DFT results

Y2Ru5SnB2 [P4/mbm]; r²SCAN; nearest neighbours (Ru–B) 2.23 Å; nearest neighbours (Ru–Sn) 2.76 Å; nearest neighbours (Y–B) 2.78 Å
Sr2SiSe2S2 [P2_1/m]; r2SCAN+rVV10; nearest neighbours (Si–S) 2.12 Å; nearest neighbours (Si–Se) 2.26 Å; nearest neighbours (Sr–S) 2.93 Å
Mg3Au4Al4 [Immm]; r²SCAN; nearest neighbours (Au–Al) 2.51 Å; nearest neighbours (Mg–Au) 2.90 Å
Fe6Rh5Ir [Immm]; r²SCAN; nearest neighbours (Fe–Ir) 2.59 Å; nearest neighbours (Fe–Rh) 2.59 Å
WFe4Rh [F-43m]; r²SCAN; nearest neighbours (Fe–Fe) 2.35 Å; nearest neighbours (W–Fe) 2.77 Å; nearest neighbours (Fe–Rh) 2.78 Å
Ba3Hf2Se7 [Cmmm]; r2SCAN+rVV10; nearest neighbours (Hf–Se) 2.54 Å; nearest neighbours (Ba–Se) 3.40 Å
Mg2Ag4Au3 [C2/m]; r²SCAN; nearest neighbours (Mg–Au) 2.82 Å; nearest neighbours (Ag–Ag) 2.85 Å
cubic double perovskite Ba2HoOsO6; r²SCAN; nearest neighbours (Os–O) 1.97 Å; nearest neighbours (Ho–O) 2.21 Å; nearest neighbours (Ba–O) 2.95 Å
FrRb2PtO2 [Pnnm]; r2SCAN+rVV10; nearest neighbours (Pt–O) 1.94 Å; nearest neighbours (Rb–O) 2.68 Å; nearest neighbours (Fr–O) 3.22 Å
IrPtBi6 [C2/m]; r2SCAN+rVV10; nearest neighbours (Ir–Bi) 2.72 Å; nearest neighbours (Pt–Bi) 2.76 Å
Y3BSe6 [Cmc2_1]; r2SCAN+rVV10; nearest neighbours (B–Se) 2.08 Å; nearest neighbours (Y–Se) 2.76 Å
ScMg3Zr2 [C2/m]; r²SCAN; nearest neighbours (Zr–Zr) 3.08 Å; nearest neighbours (Sc–Zr) 3.11 Å; nearest neighbours (Mg–Mg) 3.12 Å